First-principles data

Formula	Symmetry	Case	Theory	Remark	Formation enthalpy [eV]
Ga3Al5N7P	P3m1	neutral Al-on-Ga antisite defect (site 1 of 3), pure-element reservoirs, 48-atom supercell	BLYP	doubtful: it includes the strain energy of another functional's geometry	-2.54
In2Ga2S3Se3	R3	neutral S-on-Se antisite, 40-atom cell, from the pure elements	LDA	doubtful: it includes the strain energy of another functional's geometry	-0.33